DFT results

formula  symmetry  functional  result  expt.
NdAlO3  R-3c  DFT (r2SCAN)  density 6.87 g/cm³; energy above competing phases -74 meV/atom  density 6.89 g/cm³ (perovskite, from unit-cell volume)
Sr10As2Se7  C2/m  DFT (r2SCAN)  density 4.32 g/cm³; energy above competing phases 26 meV/atom; cohesive energy 4.26 eV/atom  -
ScCr5Te9  P-3  r2SCAN+rVV10  density 6.15 g/cm³; energy above competing phases 6 meV/atom; cohesive energy 3.65 eV/atom; states at Fermi level 0.17 per eV per atom  -
Ra2Ba2O(O2)3  Pmma  r2SCAN+rVV10  density 7.02 g/cm³; energy above competing phases 15 meV/atom; cohesive energy 4.73 eV/atom  -